YCo2In(001) slab (Pmma), 14.1 Å film by HISS => net magnetic moment μ 0.9 μB/atom
FePt2Au(110) slab (P4/mmm), 5.9 Å film by r2SCAN => net magnetic moment μ 1.0 μB/atom
VSnSe4 (P-1) by rVV10 => net magnetic moment μ 0.1 μB/atom
DyNiSb2 (P4/nmm) by PBEsol => net magnetic moment μ 1.2 μB/atom
Rb2MnHgCl6 (R-3) by r2SCAN (remark: not the ground state) => net magnetic moment μ 0.5 μB/atom
PdNi2Zn3, (110) slab, about 8 Å thick, with Mn for the outermost Ni by r2SCAN => net magnetic moment μ 0.7 μB/atom
CsRbCdNiF6 (F-43m) by AM05 (remark: not the ground state) => net magnetic moment μ 0.2 μB/atom
Pt5Ag6, (100) film, about 9 Å thick ({211} on the underlying cubic axes), with Ni for the outermost Pt by HSE06 => net magnetic moment μ 0.2 μB/atom
HfCoNiIn (F-43m) by PBEsol => net magnetic moment μ 0.1 μB/atom
Co (cobalt metal) (Fm-3m) by WC => net magnetic moment μ 1.6 μB/atom; vs experiment: saturation moment per atom = 1.7 μB (fcc, approximate value)
RbMnSe2(100) slab (I-4m2), 7.9 Å film by HSE06 => net magnetic moment μ 1.0 μB/atom
K2NaCrH6(110) slab (Fm-3m), 11.4 Å film by GAM => net magnetic moment μ 0.3 μB/atom
Fe6Co2N, (101) slab, about 8 Å thick (on the ordered crystal's own axes), with Cu for the outermost Co by r2SCAN => net magnetic moment μ 2.1 μB/atom
WCrFeAl (F-43m), (110) surface, 6.2 Å film by PBEsol => net magnetic moment μ 0.6 μB/atom
Co3PtPd(11-20) slab (R3m), 5.3 Å film by LDA => net magnetic moment μ 1.2 μB/atom
Mn3Co2(001) slab (C2/c), 5.8 Å film by LDA (remark: doubtful) => net magnetic moment μ 1.3 μB/atom